DFT results

tetragonal Ba2ZrHfO6 in P4/mmm by PET-MAD-S 1.6 (machine-learned potential) → bulk modulus 158 GPa
InAlPSb in R3m by DFT (PBE) → volume 28 Å³/atom
trigonal ordered In0.5Ga0.5Sb in P3m1, +2% equibiaxial strain in (0001) by WC → volume 33 Å³/atom
rhombohedral InBN2 in R3m by optB88-vdW → mean electron mass 0.16 m_e
Na2H6SnS6, 2D form by PBE+D3(BJ) → theoretical band gap 2.8 eV
orthorhombic CaVO3 in Pnma by DFT (r2SCAN) → net moment 0.0 μB/atom
tetragonal CuPt in P4/mmm, +0.75% shear deformation between [100] and [001] by SevenNet-l3i5 (machine-learned potential) → energy relative to the unstrained cell 0.251 meV/atom, shear stress 0.779 GPa
hexagonal Na2ZnTaO4 in P-6m2 by SevenNet-l3i5 (machine-learned potential) → elastic constant C44 21.10 GPa, Poisson's ratio (Hill average) 0.390
monoclinic SrPr2Mn3O9 in C2/c by PBE+U → volume 12 Å³/atom
rhombohedral ScGa2AlO6 in R3 by DFT (r2SCAN) (remark: doubtful) → hole mass (harmonic mean over directions) 2.063 m_e
monoclinic Mn5Re2O12 in C2/m by DFT (r2SCAN) → largest spin moment on one atom 4.400 μB
tetragonal NaScN2I2 in P4/mbm by PET-OMat-S (machine-learned potential) → volume 30 Å³/atom